First-principles data

amorphous In-Ga-Zn-O (In:Ga:Zn = 1:2:1), O atom (bonded to 1 In and 2 Ga; 2.57 Å from the defect) at an O vacancy (charge +2; the missing O was bonded to 2 Ga and 1 Zn; nearest metals Zn at 2.1 Å, Ga at 2.3 Å, Ga at 2.9 Å, Ga at 3.0 Å and Zn at 3.7 Å) by HSE06 on r2SCAN geometries (remark: such values missed their lab check; a learned potential made the glass) -> quadrupole coupling C_Q of ¹⁷O 5.27 MHz
diamond cubic Si (Fd-3m), Au on Si's site next to Sn on Si's site, net spin 1 μB at charge 0 and 0 μB at charge -1 by DD-r2SCAN (remark: such values missed their lab check) -> relaxation energy (charge 0, from the geometry of charge -1) 0.13 eV, Huang Rhys factor (charge 0, from the geometry of charge -1) 9.5, effective phonon energy (charge 0, along the 0/-1 configuration coordinate) 14 meV, relaxation energy (charge -1, from the geometry of charge 0) 0.13 eV, Huang Rhys factor (charge -1, from the geometry of charge 0) 9.4, effective phonon energy (charge -1, along the 0/-1 configuration coordinate) 14 meV
H-covered GaN(000-1) surface, reaction GaCl(g) + H* → GaHCl* (insertion in a surface bond) at a surface N atom, H on three top atoms in four, 1.05 nm² cell by ωB97M-V//r2SCAN+rVV10 (remark: not checked against measurements) -> adsorption energy before reaction (negative if bound) -1.50 eV, reaction energy (from the separated reactants to the product) -0.82 eV
reaction Ti(CH3)Cl3* → TiCl3* + CH3* on Al-terminated γ-TiAl(110) precovered with 3.7 CH3CH(CH2)CH3 per nm², 1.37 nm² cell by RPBE//rev-vdW-DF2 (remark: the saddle has no imaginary mode on a rigid slab; the layer rearranges into a higher form than its reference, and a lower one may exist; may include a further rebuilding of the surface; any barrier to entering the layer is left out) -> energy of the transition state relative to the gas-phase reactant 2.64 eV
amorphous In-Ga-Zn-O (In:Ga:Zn = 3:1:1), In atom (bonded to 5 O; to 6 O without the defect; 2.63 Å from the defect) at an O vacancy holding two H (charge +2; as one H on metal and a hydroxyl; the missing O was bonded to 4 In; nearest metals In at 2.1 Å, In at 2.5 Å, In at 2.6 Å, In at 3.1 Å and In at 3.7 Å) by HSE06 on r2SCAN geometries (remark: such values missed their lab check, which had only other elements; a learned potential made the glass) -> quadrupole coupling C_Q of ¹¹⁵In 138 MHz
HfO2 on Si(001), Si atom (bonded to 1 O at 1.77 Å, 2 Si at 2.42 to 2.43 Å and 1 Hf at 3.08 Å; 1.3 Å from the defect's centre; 0.1 Å into the Si from the interface) at an O vacancy (charge 0; 1.0 Å into the amorphous HfO2 from the interface) in a stack by PBEsol ΔSCF on HSE06 geometries (remark: atoms' shifts narrowly missed their lab check; one small model of the interface; the frozen core made Si's shifts 12% too large in test molecules) -> core-level Si 2p binding-energy shift (relative to the same atom without the defect) -0.88 eV, initial-state part of the Si 2p shift (relative to the same atom without the defect) -0.50 eV, final-state (screening) part of the Si 2p shift (relative to the same atom without the defect) -0.38 eV
SiH₂Cl₂(ads) → SiHCl₂(ads) + H(ads) on TaSi₂(10-12) (Si termination, Br precoverage 7.9 nm⁻²), 1.53 nm² cell by r2SCAN+rVV10//rev-vdW-DF2 (remark: the same calculation in rev-vdW-DF2 missed its lab check on clean surfaces' barriers; the surface itself rearranges; the layer rearranges into a higher form than its reference, and a lower one may exist; the layer has a lower arrangement that the search missed; may include a further rebuilding of the surface; the barrier may be far too high, as the top wasn't joined to the reactant; no saddle, as the path falls straight to the products) -> energy of the proposed path's top above the separately adsorbed products 1.16 eV
SiH₄* → SiH₃* + H* on CoSi(100) (Co/Si-terminated) with 3.2 nm⁻² of preadsorbed N,N'-dimethylacetamidinate, 1.56 nm² cell, Me-amd: N,N'-dimethylacetamidinate by harmonic transition-state theory on RPBE//rev-vdW-DF2 (remark: the layer has a lower arrangement that the search missed) -> log10 of the reaction probability per collision from the gas (300 °C, if the layer doesn't block it) -9.5
α-Al2O3 (R-3c), C on O's site next to Mg on Al's site, charge -1, spin 1, about C1 symmetry by DD-PBE0 on HSE06 geometries (remark: such values missed their lab check; not corrected for spin contamination; values under 150 MHz may be the supercell's) -> zero-field splitting D (spin-spin part only) 22306 MHz, size of the zero-field splitting E (spin-spin part only) 131 MHz
clean Si₀.₂₅Ge₀.₇₅(001)-(2×1) surface, band of the Si-H stretch of SiH3 bonded to Si (one mode per cell) at the reacting site after the step SiH4(g) → SiH3* + H* (at the two atoms of one dimer (bare Si and bare Si)), 2.5 nm² cell by r2SCAN+rVV10 (remark: not checked against measurements; the product may have lower forms) -> infrared intensity (per cell, field normal to the surface) 22 km/mol
B4 zinc oxide, Ru-on-Zn substitution (Ru(Zn)), net spin 4 μB at charge +2 and 5 μB at charge +1, in a metastable form at charge +2 by HSE06 hybrid DFT (remark: a lower electronic state was found; one vibration describes it poorly; such barriers missed their lab check, and real ones can be far lower) -> classical capture barrier from the configuration-coordinate curves (electron capture at charge +2) 0.11 eV, classical capture barrier from the configuration-coordinate curves (hole capture at charge +1) 0.15 eV
zinc-blende indium phosphide (F-43m), Cu at an interstitial site (Cuᵢ), charge +1 by HSE06 (partly with r2SCAN force constants) + T-matrix (remark: not checked against measurements; the defect's scattering is probably a little low; a charged defect's resonance can depend on the cell's size; rough, as it relaxed to another structure than r2SCAN's; that move may be an artifact of one k-point) -> lowest resonant phonon-scattering frequency (sharp or broad, from the scattering phase shifts) 1.5 THz
aqueous [Ce(C2H4O7P2)(H2O)4]⁻, roughly pentagonal bipyramidal, doublet, ligand bound by 3 phosphoryl O, protonated at alcohol O; ligand, in any protonation state: 1-hydroxyethane-1,1-diphosphonate by B3LYP-D4/C-PCM with no outer waters -> O-H bond length of the most positive H 0.971 Å, zero-point energy 472.1 kJ/mol, coordination number of Ce 7
an O vacancy near the interface of amorphous La2O3 on amorphous SiO2, 3.3 Å into the amorphous SiO2 from interface 1, at a site bonded to 2 Si by HSE06 hybrid DFT (remark: one site in one model; shallow levels aren't counted) -> stable charge with the Fermi level at the VBM of amorphous La2O3 2 e, stable charge with the Fermi level at the CBM of amorphous La2O3 -2 e
a-InGaO (In:Ga = 1:1), O atom (bonded to 1 In and 2 Ga; 3.35 Å from the defect) at interstitial H (charge +1; as a hydroxyl; nearest metals Ga at 2.3 Å, Ga at 2.4 Å, Ga at 2.7 Å, Ga at 2.8 Å and In at 2.9 Å) by LAK on r2SCAN geometries (remark: such values missed their lab check; a learned potential made the glass) -> quadrupole coupling C_Q of ¹⁷O 5.16 MHz
HBr-mediated Al–P bond scission in the AlP model cluster Al(OH)₂(H₂O)-PH₂ in water, 3 further explicit waters, etchant at 1 mol/L, its parts already together, a path on which the metal first binds the new group by LC-ωPBE-D3(BJ)/SMD//B3LYP-D4 (remark: this method missed its lab check; the metal has fewer neighbors than in many solids, so may react far more easily than its film; the metal may hold too few waters; ωB97M-V's barriers on metals are below measured ones) -> Gibbs energy barrier at 25 °C (largest rise from the reactants or any minimum reached first) 37.2 kJ/mol, log10 of the Eyring rate per bond in s⁻¹ (25 °C, 1 mol/L of preassociated etchant) 6.3